Computed values

beta-silicon nitride, interstitial Cr diffusion, path: the lowest for long-range travel along one line, charge +2 | HSE (remark: the supercell may bias an open shell's anisotropy; not checked against measurements) | lowest principal value of the elastic dipole difference, saddle point minus orientation-averaged ground state (positive = expansive) -1.6 eV | second-largest eigenvalue of the migration dipole tensor P_sad − ⟨Pgs⟩, ground state averaged over its orientations, positive sign for dilation -0.9 eV | highest principal value of the activation elastic dipole tensor (saddle point minus orientation-averaged ground state, positive for expansion) 4.7 eV
amorphous Al2O3 with 7.2 OH per nm², reaction O-H* + BuCN → O-(BuCN·H)* (BuCN = pentanenitrile), 1.11 nm² cell | r2SCAN+rVV10 (remark: one patch of a glass that a learned potential made; the slab has a lower form) | Bader net atomic charge of the reacting C at the saddle point 1.07 e | Bader net atomic charge of the reacting N at the saddle point -1.41 e
interstitial Zn solute atom in hydrogen-containing amorphous silicon nitride (SiN:H, 20% H), q = +2, average of the lowest-energy sites of the cells | r²SCAN (remark: this method missed its lab check; the glass is a bond-switching model; the guest binds to a flaw of the glass in some cells) | minimum interatomic distance to Zn 1.90 angstrom
Pca21-phase ZrO2 with yttrium on 6.25% of its cation sites, 1.56% of its O sites vacant to compensate and a further 1.56% vacant without compensation, all stresses relaxed to zero, one SQS model Zr30Y2O62, homogeneous (not domain-wall) switching with polar and spacer layers swapped | GGA-PBEsol (remark: the same calculation in r2SCAN+rVV10 missed its lab check; real films switch at far lower fields) | intrinsic switching field from the maximum slope of the energy path, forward 7.0 MV/cm | homogeneous-switching coercive field from the path's steepest slope, backward 6.6 MV/cm
complex of Ga(CH3)2I with SiH2ICH3 formed when Ga(CH3)3 and SiH2I2 exchange ligands in the gas phase, spin-zero state | r2SCAN-D4//ωB97X-D3(BJ) (remark: not checked against measurements) | ΔH_298 with respect to the isolated reactants -118.4 kJ/mol
Σ13 (510)[001] symmetric tilt grain boundary in rock-salt MgO | GGA-PBEsol (remark: not checked against measurements) | EGB 1.601 J m⁻²
the gas-phase dissociative ionization e⁻ + ScF → Sc⁺ + F + 2 e⁻ | r2SCAN-D4//ωB97X-D3(BJ) (remark: not checked against measurements; an electronic state is unsure) | thermodynamic threshold energy at 0 K 12.66 eV
a-In–Ga–Zn–O with cation ratio In:Ga:Zn = 4:1:1, O atom (bonded to 2 In and 1 Ga; 3.95 Å from the defect) at an O vacancy holding one H (charge -1; as H on metal; the missing O was bonded to 3 In and 1 Ga; nearest metals In at 1.6 Å, In at 1.7 Å, In at 2.5 Å, In at 3.3 Å and In at 3.4 Å) | r²SCAN (remark: not checked against measurements; a learned potential made the glass; it may ionize in a larger cell; metals trap two of the electrons, and in HSE06 such forms are almost never as stable as charge +1; without the cell's charged background, about 0.2 eV higher per unit of positive charge; with the core hole its sign may differ) | initial-state O 1s core-level binding energy shift relative to the O average in the defect-free film -0.33 eV | initial-state oxygen 1s core-electron binding energy minus that of the same atom without the defect -0.56 eV